DFT results

formula & space group & functional & calculated difference between the direct and fundamental G0W0 band gaps without excitonic effects [eV] \\
\hline
CdSiAsP & No. 9 & G0W0 from r2SCAN & 0.00 \\